Computed values

Formula	Space group	System	Theory	Remark	Result
NbFe2Ni5	No. 139	-	DFT (r2SCAN)	-	lowest optical-branch frequency at the BZ center (negative for an imaginary mode) 107.7 cm^-1
NaLaIn2I6	No. 146	-	PET-OMat-S (machine-learned potential)	-	lowest optical-branch frequency at the BZ center (negative for an imaginary mode) 28.88 cm^-1
NaScS2	R-3m	+1.5% uniaxial strain along [11-20]	DFT-PBEsol	-	lowest optical-branch frequency at the BZ center (negative for an imaginary mode) 141.2 cm^-1; ε∞ (isotropic average) 6.253; mean long-wavelength refractive index 2.501
Ag9Cu	Pmmm	-	EAM (force field)	doubtful: it relaxed to a cell whose proportions differ from the given one's by over 8%	lowest optical-branch frequency at the BZ center (negative for an imaginary mode) 27.99 cm^-1
Mg3LaHf2	P4/mmm	-	DFT-PBEsol	-	lowest optical-branch frequency at the BZ center (negative for an imaginary mode) 57.37 cm^-1
Tl3ClBr2	No. 164	-	DFT-PBEsol	-	lowest optical-branch frequency at the BZ center (negative for an imaginary mode) 30.18 cm^-1; ε∞ (isotropic average) 5.146; mean long-wavelength refractive index 2.268
C4H12F4O2Se2Sn2	No. 2	-	PET-OMat-S+D3(BJ) (machine-learned potential)	-	lowest optical-branch frequency at the BZ center (negative for an imaginary mode) 51.07 cm^-1
Si2CO6	No. 5	+1% biaxial strain in the (001) plane	DFT-PBEsol	-	lowest optical-branch frequency at the BZ center (negative for an imaginary mode) 126.0 cm^-1; ε∞ (isotropic average) 2.774; mean long-wavelength refractive index 1.666
Hf4Ni	No. 72	-	PET-OMat-S (machine-learned potential)	-	lowest optical-branch frequency at the BZ center (negative for an imaginary mode) 13.11 cm^-1
Fe2CoPd3Ni2	No. 160	-	EAM (force field)	-	lowest optical-branch frequency at the BZ center (negative for an imaginary mode) 38.08 cm^-1
RbKNaSb	P63mc	-	DFT-PBEsol	-	lowest optical-branch frequency at the BZ center (negative for an imaginary mode) 37.90 cm^-1
Nb2WCo5Ni4	Pmm2	-	SevenNet-l3i5 (machine-learned potential)	-	lowest optical-branch frequency at the BZ center (negative for an imaginary mode) 70.97 cm^-1
CaZn2Sn2	No. 139	-	PET-OMat-S (machine-learned potential)	-	lowest optical-branch frequency at the BZ center (negative for an imaginary mode) -57.28 cm^-1
CsRbK4Cl6	No. 12	-	PET-OMat-S (machine-learned potential)	-	lowest optical-branch frequency at the BZ center (negative for an imaginary mode) 40.77 cm^-1
CaAg6Sb2	No. 123	-	DFT-PBEsol	-	lowest optical-branch frequency at the BZ center (negative for an imaginary mode) 58.86 cm^-1
FeMnNi3	No. 44	-	PET-OMat-S (machine-learned potential)	-	lowest optical-branch frequency at the BZ center (negative for an imaginary mode) 119.0 cm^-1
GaBPAs	R3m	+2.4% biaxial strain in the (0001) plane	BEEF-vdW	-	lowest optical-branch frequency at the BZ center (negative for an imaginary mode) 99.24 cm^-1
TiAg5	P4/mmm	-	MACE-MPA-0 (machine-learned potential)	-	lowest optical-branch frequency at the BZ center (negative for an imaginary mode) 51.80 cm^-1
VFeCoPd	No. 47	-	DFT-PBEsol	doubtful	lowest optical-branch frequency at the BZ center (negative for an imaginary mode) 122.3 cm^-1
Pt3Cu2	No. 166	-	EAM (force field)	-	lowest optical-branch frequency at the BZ center (negative for an imaginary mode) 45.73 cm^-1
Ga2TeSe	No. 156	-	BEEF-vdW	-	lowest optical-branch frequency at the BZ center (negative for an imaginary mode) 27.98 cm^-1
Sc2BC2	I4/mmm	-	DFT (r2SCAN)	-	lowest optical-branch frequency at the BZ center (negative for an imaginary mode) 212.4 cm^-1
Pt3Ni4Cu	No. 139	-	EAM (force field)	-	lowest optical-branch frequency at the BZ center (negative for an imaginary mode) 83.47 cm^-1
BeSc2SiN4	No. 121	-	PET-OMat-S (machine-learned potential)	-	lowest optical-branch frequency at the BZ center (negative for an imaginary mode) 186.2 cm^-1
TaTiCo3Al3	Pmm2	-	DFT (r2SCAN)	-	lowest optical-branch frequency at the BZ center (negative for an imaginary mode) 46.95 cm^-1
Ta5BSn3	No. 193	-	SevenNet-0 (machine-learned potential)	-	lowest optical-branch frequency at the BZ center (negative for an imaginary mode) 35.43 cm^-1
Zn4GeSTe4	No. 107	-	SevenNet-0 (machine-learned potential)	doubtful: it relaxed to a cell whose proportions differ from the given one's by over 8%	lowest optical-branch frequency at the BZ center (negative for an imaginary mode) -133.9 cm^-1
V3Cr3Ge2	No. 155	-	PET-OMat-S (machine-learned potential)	-	lowest optical-branch frequency at the BZ center (negative for an imaginary mode) 147.8 cm^-1
Co3AgAl3	No. 107	-	PET-OMat-S (machine-learned potential)	-	lowest optical-branch frequency at the BZ center (negative for an imaginary mode) 45.82 cm^-1
Fe3Co3Pt2Ni2	No. 99	-	EAM (force field)	doubtful: it relaxed to a cell whose proportions differ from the given one's by over 8%	lowest optical-branch frequency at the BZ center (negative for an imaginary mode) 65.77 cm^-1
AgCu2AsSe4	No. 121	-	SevenNet-l3i5 (machine-learned potential)	-	lowest optical-branch frequency at the BZ center (negative for an imaginary mode) 26.30 cm^-1
ScNbNi4Al2	No. 187	-	hybrid DFT (HSE06)	-	lowest optical-branch frequency at the BZ center (negative for an imaginary mode) 110.1 cm^-1